{"formula": "unsupported (101) nanosheet comprising 8 cationic layers of orthorhombic Pca21-Hf0.5Zr0.5O2", "case": "P ∥ c, alternating Hf/Zr planes, ε_biaxial = +3%, clean", "xc": "r2SCAN+rVV10", "remark": "not checked against measurements; includes the effect of the field from its faces' net charge; it may have no barrier to the lower form; only metastable", "excess energy per surface area (mean of both faces, relative to the equally strained crystal) [J/m²]": 1.986, "energy relative to the bulk monoclinic (P21/c) phase without strain [meV per cation]": 707.7, "energy above the lowest structure found for this film [meV per cation]": 15}